{"compound": "PdCuAl2", "space_group": "Fm-3m", "system": "neutral Cu vacancy", "method": "r²SCAN", "change of the net moment by a vacancy [μB]": 0.00}